Computed values

We ran DFT (r2SCAN) on YCaGe2 in Cmcm and found that its bulk modulus K is 50 GPa. When Ti3La4O12 in R-3 is calculated with DFT (r2SCAN), the bulk modulus K is 165 GPa. When Ti10N13 in C2/m is calculated with DFT (r2SCAN), the bulk modulus K is 226 GPa. When zinc-blende ZnS is calculated with DFT (r2SCAN), the bulk modulus K is 79 GPa. As measured, ZnS (F-43m) has a bulk modulus of 77.6 GPa (zincblende). We ran DFT (r2SCAN) on Ga2O3 in P63/mmc and found that its bulk modulus K is 216 GPa. Measurements on Ga2O3 (β, C2/m) find a bulk modulus of 202 GPa. We ran r2SCAN+rVV10 on ZnIr2KGe2 in P4/nmm and found that its bulk modulus K is 59 GPa. We ran r2SCAN+rVV10 on CuThKPo3 in Cmcm and found that its bulk modulus K is 26 GPa. We ran r2SCAN+rVV10 on ScZrCoNi2ZnSb3 in P3m1 and found that its bulk modulus K is 124 GPa. When Ti2AlN3 in P4/nmm is calculated with DFT (r2SCAN), the bulk modulus K is 287 GPa. We ran r2SCAN+U on Ca7LaCr7SiO32 in I222 and found that its bulk modulus K is 82 GPa. When CoLi2N in P-3m1 is calculated with DFT (r2SCAN), the bulk modulus K is 76 GPa. When CdMgAgTlSe4 in P-42c is calculated with DFT (r2SCAN), the bulk modulus K is 48 GPa. We ran DFT (r2SCAN) on BiCs3O3 in P213 and found that its bulk modulus K is 17 GPa. We ran DFT (r2SCAN) on Ga6In8O21 in P63/m and found that its bulk modulus K is 193 GPa. We ran r2SCAN+rVV10 on VNiKS4 in P42/mnm and found that its bulk modulus K is 24 GPa. We ran DFT (PBEsol) on Sn4Ir4Ho3Na2Si6 in P4/mbm and found that its bulk modulus K is 99 GPa. We ran r2SCAN+rVV10 on Ca3Pr22C8Br40 in P-1 and found that its bulk modulus K is 28 GPa. When DyLiOF2 in Cmcm is calculated with DFT (r2SCAN), the bulk modulus K is 90 GPa. When HfC2N4 in Pbcn is calculated with DFT (r2SCAN), the bulk modulus K is 57 GPa. When Ga8Cu7Se16 in P-4 is calculated with r2SCAN+rVV10, the bulk modulus K is 66 GPa. We ran r2SCAN+rVV10 on AuPt7Sb16 in R-3 and found that its bulk modulus K is 117 GPa. We ran r2SCAN+rVV10 on ZrAgCsTe2S in Pnma and found that its bulk modulus K is 31 GPa. When Ti8W17Al7 in Fm-3m is calculated with DFT (r2SCAN), the bulk modulus K is 208 GPa. When Fe2Ba2SiO7 in P21 is calculated with r2SCAN+U, the bulk modulus K is 88 GPa. We ran r2SCAN+rVV10 on Zr4CsN5 in R-3m and found that its bulk modulus K is 168 GPa. When Rb6OCl4 in R-3c is calculated with DFT (r2SCAN), the bulk modulus K is 15 GPa. When CuSiO3 in Pmma is calculated with r2SCAN+rVV10, the bulk modulus K is 61 GPa. We ran DFT (r2SCAN) on FeNi6Al in P4/mmm and found that its bulk modulus K is 206 GPa. When LaF3 in Pnma is calculated with DFT (r2SCAN), the bulk modulus K is 99 GPa. As measured, LaF3 (tysonite, P-3c1) has a bulk modulus of 104.9 GPa. When W18Ta4SbP in P4mm is calculated with DFT (r2SCAN), the bulk modulus K is 245 GPa. When HoTlTe2 in R-3m is calculated with r2SCAN+rVV10, the bulk modulus K is 37 GPa. We ran DFT (r2SCAN) on SnF3 in R-3 and found that its bulk modulus K is 9 GPa.